Simulation summary

Compound  Symmetry  System  Theory  Remark  Result
3C-SiC  F-43m  Au on Si's site, 3C polytype, charge 0, spin 3/2, about Td symmetry, nucleus: C with 4 Si at 1.88 to 1.89 Å, 4.78 Å from the atom with the most spin, mean of 12 alike  HSE06 hybrid DFT  -  isotropic ¹³C hyperfine coupling a 5.30 MHz; axial ¹³C hyperfine coupling b (A∥ = a + 2b) 1.31 MHz; net spin on the atom (in its Voronoi cell) 0.034 electrons; net s spin on the atom (in its PAW sphere) 0.003 electrons; net p spin on the atom (in its PAW sphere) 0.020 electrons
GaAl3P4  P-43m  In on Ga's site, an ordered alloy, with the pure elements as reservoirs  r²SCAN with HSE06 band edges  not checked against measurements  formation energy with Fermi level in mid gap 0.39 eV; most stable charge with Fermi level in mid gap 0.00 e
amorphous mixed oxide of indium, gallium and zinc in the atomic proportions 1:1:4  -  O atom (bonded to 4 Zn; 3.91 Å from the defect) at interstitial H (charge -1; as a hydroxyl; nearest metals Ga at 2.5 Å, Zn at 2.6 Å, Zn at 2.6 Å, Zn at 2.9 Å and Ga at 2.9 Å)  LAK on r²SCAN geometries  such values missed their lab check; a learned potential made the glass; it may ionize in a larger cell; metals trap two of the electrons, and in HSE06 such forms are almost never as stable as charge +1  quadrupole coupling C_Q of ¹⁷O -2.52 MHz
amorphous In-Zn oxide (In:Zn = 2:1)  -  O atom (bonded to 2 In and 1 Zn; to 2 In and 2 Zn without the defect; 3.08 Å from the defect) at an O vacancy (charge +2; the missing O was bonded to 3 In and 1 Zn; nearest metals In at 2.3 Å, In at 2.3 Å, In at 2.6 Å, Zn at 2.7 Å and In at 3.3 Å)  LAK on r²SCAN geometries  such values missed their lab check; a learned potential made the glass; includes a lasting rearrangement of the glass  quadrupole coupling C_Q of ¹⁷O 5.19 MHz
solid Fe(C16H23Si)2 (C16H23Si has SMILES CC(C)(C)c1c[c-]([Si](C)(C)C)c2ccccc12)  -  ordered representation of a disordered molecular crystal, in space group P21/c, primitive cell containing 4 formula units  rev-vdW-DF2  -  density 1.236 g/cm³; lattice constant along the unique axis 9.786 Å
gaseous PdF(hfac)  -  name: fluoro(hexafluoroacetylacetonato)palladium  G0W0@ωB97X-D3(BJ)//ωB97X-D3(BJ)  not checked against measurements  binding energy of occupied level 13 (counted from the highest, with levels of like energy grouped) 16.5 eV; binding energy of occupied level 14 (counted from the highest, with levels of like energy grouped) 16.6 eV; binding energy of occupied level 15 (counted from the highest, with levels of like energy grouped) 17.3 eV; binding energy of occupied level 16 (counted from the highest, with levels of like energy grouped) 17.4 eV; binding energy of occupied level 17 (counted from the highest, with levels of like energy grouped) 18.4 eV; binding energy of occupied level 18 (counted from the highest, with levels of like energy grouped) 19.2 eV
Ti(CH3CH(CH3)O)4 adsorbed on Si-terminated C54-TiSi2(111) precovered with 2.8 CH3CH(CH3)O per nm²  -  A = 1.82 nm²  r²SCAN+rVV10//rev-vdW-DF2  the same calculation in rev-vdW-DF2 missed its lab check on clean surfaces; the surface itself rearranges; the search may have missed a lower arrangement of the layer  adsorption energy (negative if bound) -1.05 eV
ligand exchange in water ([Cd(CH2N5)(H2O)5]⁺ + CH2N5⁻ ⇄ [Cd(CH2N5)2(H2O)4] + H2O)  -  ligand, in any protonation state: 5-aminotetrazolate  ωB97M-V/SMD//B3LYP-D4 with no outer waters  this method missed its lab check; the method's mean absolute error on like measurements is 9.3 log units  log10 of the binding constant at 25 °C 3.5; standard Gibbs energy of reaction at 25 °C -19.8 kJ/mol
moly disilicide (MoSi2)  I4/mmm, tetragonal  Ca_Mo  optB86b-vdW on r²SCAN geometries  not checked against measurements; may not be converged with the cell's size  solution energy (against bulk Ca and bulk Mo) 4.04 eV
diffusion of the pair of substitutional Cu and a vacancy on Si sites along the (211) twin boundary in C11b WSi2  -  -  r2SCAN meta-GGA  not checked against measurements  segregation energy from the same defect in bulk WSi2 (negative if bound) -1.46 eV
bare buckled-dimer Ge(100)-p(2×2) + F (4.7 nm⁻²)  -  recoil ejection of GeF from the surface, 1.28 nm² cell, 0 K, initial velocity along the outward normal given to the whole GeF unit, which is anchored by 3 Ge-Ge bonds and whose Ge sits 1.64 Å below the top atom  r2SCAN meta-GGA  -  mean length of its Ge-Ge bonds to the surface (before the kick) 2.48 Å; Ge-F bond length within the group (before the kick) 1.76 Å; total Bader charge of the group (before the kick) -0.01 e
magnesium monoxide (MgO)  Fm-3m, cubic  V_O-B_Mg pair, charge +2, spin 1/2, about Cs symmetry, nucleus: Mg with 5 O at 2.03 to 2.21 Å, 3.05 Å from the atom with the most spin, mean of 2 alike  PBEsol on HSE06 geometries  the isotropic part lacks core polarization  isotropic ²⁵Mg hyperfine coupling a -19.3 MHz; axial ²⁵Mg hyperfine coupling b (A∥ = a + 2b) -1.55 MHz
film of Hf0.5Zr0.5O2 on SiO2-covered Si(001)  -  O atom (bonded to 1 Si at 1.65 Å, 1 Hf at 2.14 Å and 1 Zr at 2.25 Å; 2.8 Å from the defect's centre; 0.8 Å into the amorphous SiO2 from the SiO2/Hf0.5Zr0.5O2 interface nearest the channel's lower face) at an O vacancy (charge 0; 0.1 Å into the amorphous SiO2 from the SiO2/Hf0.5Zr0.5O2 interface nearest the channel's lower face) in a stack  r²SCAN ΔSCF on HSE06 geometries  atoms' shifts narrowly missed their lab check; one small model of the interface  core-level O 1s binding-energy shift (relative to the mean line inside the amorphous SiO2 on the channel's upper face without the defect) -0.61 eV
wurtzite Al0.67Sc0.33N(0001) film sandwiched between Ti-terminated TiN(111) electrodes under short-circuit conditions  -  8 cation monolayers, minority cation in zigzag chains, rock-salt TiN adapted to the film's in-plane lattice, sharp single-domain model, top contact with its interfacial metal plane replaced by Ru, polarization pointing from the bottom interface toward the top  PBEsol on r²SCAN+rVV10 geometries  not checked against measurements; the electrode is strained by up to 5.6%  out-of-plane electric field in the film (negative if it opposes the polarization) 5.7 MV/cm
SiH3SiHSiH3 adsorbed on the Si-terminated NbSi2(10-12) surface precovered with 13.7 Si atoms/nm²  -  A = 1.53 nm²  optB88-vdW//rev-vdW-DF2  the same calculation in rev-vdW-DF2 missed its lab check on clean surfaces; an adsorbed state may be short-lived; the layer has a lower arrangement that the search missed  change in adsorption energy from the clean surface (positive if weaker) 0.21 eV
Zr at the coincidence interface of Mo(110) with N-terminated TiN(111)  -  one solute atom per 0.98 nm², matched at 14:13 surface cells, rotated by 0.8°, TiN strained by 0.2% and -2.7%  r2SCAN meta-GGA  this method missed its lab check; an idealized interface, with no sites tried inside the TiN; the fracture surfaces are metastable  Rice-Wang change in the work of separation per solute atom (negative if embrittling) (solute on the Mo fracture surface) 0.28 eV; change in the work of separation per area (solute on the Mo fracture surface) 0.05 J/m²
reaction Rh(cod)(Cp)* → Rh(Cp)* + cod* on Rh(211) precovered with 11.2 H per nm²  -  1.78 nm² cell, cod: 1,5-cyclooctadiene  r²SCAN+rVV10//rev-vdW-DF2  the same calculation in rev-vdW-DF2 missed its lab check on clean surfaces' barriers; DFT didn't follow the whole path; the slab's lower magnetic state isn't used; the clean surface's value is doubtful  energy of the transition state less that on the clean surface, both relative to the gas 2.04 eV
polar orthorhombic (Pca21) Hf0.5Zr0.5O2 with Sn on 6.25% of the cation sites  -  ε = -2% (biaxial), (111) film, Hf15Zr15Sn2O64 SQS supercell, uniform P reversal, spacer and polar layers trading places  r²SCAN+rVV10  this method missed its lab check; real films switch at far lower fields  intrinsic coercive field from the path's steepest slope (forward) 11.3 MV/cm; intrinsic coercive field from the path's steepest slope (backward) 10.8 MV/cm
intermediate in the aqueous oxidation of the Si-H bond of Si(OSiH3)2(SiH3)-H (a cluster model of silicon's native oxide) by H2SO5  -  3 further explicit waters, etchant at 1 mol/L, its parts already together, multistep oxidation; at this point: adduct  ωB97M-V/SMD//B3LYP-D4  a structure keeps a stray imaginary mode  Si-H Wiberg bond order (bond to the leaving group) 0.88; intrinsic atomic orbital charge on the central Si 1.17 e; intrinsic atomic orbital charge on the leaving H -0.18 e
the reaction HCHO* → CH2* + O* on Ir(111) precovered with 1.9 (Cp) per nm²  -  1.61 nm² cell  harmonic transition-state theory on RPBE//rev-vdW-DF2  the layer has a lower arrangement that the search missed; any barrier to entering the layer is left out  log10 of the reaction probability per collision from the gas (300 °C, if the layer doesn't block it) -12.0
amorphous In-Ga-Zn oxide (In:Ga:Zn = 10:1:1)  -  O atom (bonded to 3 In; 3.13 Å from the defect) at an O vacancy with one H 3.3 Å away (charge -1; as H on metal; the missing O was bonded to 2 Ga and 1 Zn; the metals nearest to the vacant site are Ga at 1.6 Å, In at 2.0 Å, Ga at 2.2 Å, Zn at 3.3 Å and In at 3.7 Å)  r2SCAN meta-GGA  not checked against measurements; a learned potential made the glass; it may ionize in a larger cell; metals trap two of the electrons, and in HSE06 such forms are almost never as stable as charge +1; includes a lasting rearrangement of the glass; without the cell's charged background, about 0.2 eV higher per unit of positive charge; with the core hole its sign may differ  initial-state O 1s binding-energy shift (relative to its element's mean in the defect-free film) -0.24 eV; initial-state O 1s binding-energy shift (relative to the same atom without the defect) -0.02 eV
bare Al(111) surface  -  ordered monolayer of the amine C6H7N (R-NH2 → RNH2*, R = phenyl)  BEEF-vdW on rev-vdW-DF2 geometries  this kind of calculation missed its lab check; at one density or more, not every molecule is bonded to the surface  packing density with the lowest energy per molecule (out of 3.63, 4.15 and 4.84) 4.15 molecules/nm²
amorphous Ga-Zn-O with Ga:Zn = 1:1  -  O atom (neighbours Ga at 1.81 Å (which has 4 O), Zn at 1.92 Å (4 O), Zn at 2.01 Å (4 O); 3.58 Å from the defect) at an O vacancy holding one H (charge -1; as H on metal; the missing O was bonded to 2 Ga and 2 Zn; nearest metals Ga at 1.7 Å, Zn at 2.1 Å, Ga at 2.3 Å, Zn at 2.4 Å and Zn at 2.8 Å)  LAK on r²SCAN geometries  such values missed their lab check; a learned potential made the glass; it may ionize in a larger cell; metals trap two of the electrons  quadrupole coupling C_Q of ¹⁷O 5.20 MHz; field-gradient asymmetry η 0.25
amorphous mixed oxide of indium, gallium and zinc in the atomic proportions 1:3:6  -  In atom (bonded to 5 O; 3.75 Å from the defect) at an O vacancy (charge 0; the missing O was bonded to 1 Ga and 3 Zn; nearest metals Ga at 1.6 Å, Zn at 1.7 Å, Zn at 1.8 Å, Zn at 2.7 Å and Zn at 3.0 Å)  LAK on r²SCAN geometries  such values missed their lab check, which had only other elements; a learned potential made the glass  quadrupole coupling C_Q of ¹¹⁵In 250 MHz
BP  F-43m  Ti on B's site at the coherent twin boundary on (111), a rotation twin, charge +1  r²SCAN (VASP)  not checked against measurements; uncertain by about 0.005 eV from the potential step across the fault  segregation energy (on the site nearest the fault plane, negative if bound, from the side of the polar fault on which the guest's energy is lower) 0.187 eV; segregation energy (on the lowest site near the fault, negative if bound, from the side of the polar fault on which the guest's energy is lower) -0.264 eV
wurtzite Zn0.67Mg0.33O(0001) film sandwiched between C-terminated TiC(111) electrodes under short-circuit conditions  -  8 cation monolayers, zigzag-chain minority-cation order, rs-TiC epitaxially strained to the film, single-domain state  RPBE on r²SCAN+rVV10 geometries  not checked against measurements; the electrode is strained by up to 6.1%; an electrode reconstructed; an interface reacted; a band edge may be pinned at the Fermi level  out-of-plane electric field in the film (negative if it opposes the polarization) -6.3 MV/cm
Ru(EtCp)2 adsorbed on Al-terminated RuAl(100) precovered with 6.2 CH3 per nm²  -  A = 1.61 nm²  rev-vdW-DF2  -  net Bader charge on the adsorbate -0.02 e; work function change on adsorption -0.79 eV; highest harmonic wavenumber of the adsorbate 3193 cm-1
amorphous In-Ga-O with In:Ga = 1:5  -  O atom (bonded to 3 Ga at 1.85 to 1.89 Å) (the lower in coupling of 2 such), undefected host, quenched structure no. 4  r²SCAN with semicore states  such values missed their lab check; a learned potential made the glass  quadrupole coupling C_Q of ¹⁷O 5.33 MHz
Int-1 in the hydrolytic cleavage of the Si-N bond of the silicon nitride model Si(NH2)2(OH)-NHSiH3 by water in solution  -  2 further explicit waters, in pure water, associative path; at this point: adduct  B3LYP-D4/C-PCM  -  Si-N distance (bond to the leaving group) 1.740 Å
interstitial O near the interface of amorphous Al2O3 on amorphous In3GaZn2O8  -  6.2 Å into the amorphous In3GaZn2O8 from interface 2, bonded to 1 In + 2 O at charge +2, bonded to 2 In + 1 Zn at charge -2  HSE06 hybrid DFT  one site in one model; not converged with the cell's size; this method missed its lab check; includes rebonding  mass-weighted displacement ΔQ between the charge states (+2/0) 14.1 amu^½ Å
clean Si(001)-(2×1) apart from the reaction site  -  reaction SiHCl2* → SiHCl* + Cl* (decomposition of an adsorbed fragment; the group's Cl moves to a surface Si atom that is bonded to its site, and its Si atom bonds to a surface Si atom that is bonded to its site) at neighbouring atoms of two dimers in one row (Si-SiHCl2 and Si-H), surface supercell of 2.36 nm²  r²SCAN+rVV10  not checked against measurements; the reference surface isn't in its lowest form; the reference surface relaxed to a lower form  reaction energy 0.07 eV; reaction energy (to the product, at the best site found) -0.81 eV
wurtzite ZnO with Na on 16.7% of the cation sites and Y on 16.7% of the cation sites  -  stress-free, one quasi-random Zn32Na8Y8O48 cell  HSE06 hybrid DFT  not checked against measurements  static permittivity perpendicular to c (at fixed strain) 9.87; static permittivity along c (at fixed strain) 13.90